According to r2SCAN+rVV10 with HSE06 band edges, HfSiO4 (101) [I41/amd] deposited on ZnSe (110) [F-43m] has a valence-band offset (HfSiO4 minus ZnSe) of -2.52 eV and a conduction-band offset (HfSiO4 minus ZnSe) of 2.43 eV.

At the r2SCAN+rVV10 with HSE06 band edges level, Fm-3m LiCl(100) on R-3m RbLaO2(10-14) shows a valence-band offset (LiCl minus RbLaO2) of -2.83 eV and a conduction-band offset (LiCl minus RbLaO2) of 0.315 eV.

At the r2SCAN+rVV10 with HSE06 band edges level, AgAlS2 (101) [I-42d] deposited on Zn2SnO4 (010) [Imma] [spinel (110)] shows a valence-band offset (AgAlS2 minus Zn2SnO4) of 0.942 eV and a conduction-band offset (AgAlS2 minus Zn2SnO4) of 1.32 eV.

At the r2SCAN+rVV10 with HSE06 band edges level, SrHfO3 (010) [Pnma] deposited on SrBi2Ta2O9 (100) [Cmc21] shows a valence-band offset (SrHfO3 minus SrBi2Ta2O9) of 0.376 eV and a conduction-band offset (SrHfO3 minus SrBi2Ta2O9) of 2.38 eV.

According to r2SCAN+rVV10 with HSE06 band edges, I4/mmm BaO2(001) on P-1 HfZrO4(001) [baddeleyite (001)] has a valence-band offset (BaO2 minus HfZrO4) of 1.08 eV and a conduction-band offset (BaO2 minus HfZrO4) of -0.432 eV.

According to r2SCAN+rVV10 with HSE06 band edges, I-42d MgGeAs2(100) on P4/nmm ThOSe(001) has a valence-band offset (MgGeAs2 minus ThOSe) of 1.16 eV and a conduction-band offset (MgGeAs2 minus ThOSe) of 1.37 eV.

According to r2SCAN+rVV10 with HSE06 band edges, ZnGeN2 (010) [Pna21] deposited on SbI3 (10-11) [R-3] has a valence-band offset (ZnGeN2 minus SbI3) of -0.292 eV and a conduction-band offset (ZnGeN2 minus SbI3) of 0.783 eV.

At the r2SCAN+rVV10 with HSE06 band edges level, Fm-3m Na2Te(110) on F-43m InP(110) shows a valence-band offset (Na2Te minus InP) of -0.602 eV and a conduction-band offset (Na2Te minus InP) of 0.736 eV.